Calculated properties

Calculations on In2GaP3 [Cm, No. 8] ((001) biaxial strain, ε = -1.5%) with GLLB-SC yield a CBM effective mass of 0.12 m0.
Calculations on IrPdNi2Ge4 [Pm, No. 6] with DFT (LDA) yield a ΔEf of -0.41 eV per atom.
With CHGNet 0.3.0 (machine-learned potential), we obtain for ZrSi4C3Ge2 [R3m, No. 160] (at a pressure of 9 GPa) a volume per atom of 13.3 Å^3/atom.
Calculations on a 2D form of AgBiCl4 with DFT (LDA) yield a calculated min. direct gap of 1.563 eV.